Q: What does r²SCAN give for Bi$_6$SrTe in #123?
A: The E$_{form}$ is -0.24 eV per atom.

Q: What does r2SCAN+rVV10 give for AsBaPZn in #129?
A: The E$_{form}$ is -0.84 eV per atom.

Q: What does r²SCAN give for CuPSSi in #160?
A: The E$_{form}$ is -0.42 eV per atom.

Q: What does r²SCAN give for Cu$_8$Te$_6$Zn$_{15}$ in #115?
A: The E$_{form}$ is -0.21 eV per atom.